Simulation summary

According to r2SCAN+rVV10, a surface Al atom (bonded to 3 O, and to O of the adsorbate; 0.3 Å above the adsorbate-free surface's top heavy atom) beside intact adsorbed WOCl4 on clean α-Al2O3(0001) (surface concentration Γ = 0.73 nm⁻²) (remark: partly dissociated, with a bond stretched by over 18%; at best metastable, as a reacted form is lower; a bond of the surface opens) has a min. Al-O bond distance of 1.72 Å, a largest bond length d(Al–O) of 1.73 Å and an Al–O bond length to the adsorbate of 1.91 Å.